Computed values

CuRe2(NH3)4O8 (P-1) by r2SCAN+U+rVV10 → quadrupole coupling size (Re) 411 MHz, highest NQR line (Re) 121 MHz
C$_{6}$H$_{10}$Cl$_{2}$N$_{4}$ (P2$_{1}$/c, #14) by r2SCAN+rVV10 → energy above hull 154 meV/atom, cohesive energy 4.44 eV/atom, density 1.63 g/cm³